First-principles data

Within r2SCAN ΔSCF, Ga on a lattice site paired with S on a lattice site in Ge (at the measured lattice, charge +1, atom: Ge with 3 Ge at 2.45 to 2.47 Å and 1 S at 2.49 Å, 2.5 Å from the defect) (remark: such values missed their lab check; one k-point can split like atoms by about 0.3 eV) is found to have a Ge 2p BE shift due to initial-state effects, relative to the perfect lattice of 0.84 eV.